Simulation summary

At the DFT-HSE06 level, rhombohedral CrSbF6 (space group No. 148) (remark: doubtful: it relaxed to a cell whose proportions differ from the given one's by over 8%) shows a net moment of 0.38 μB per atom.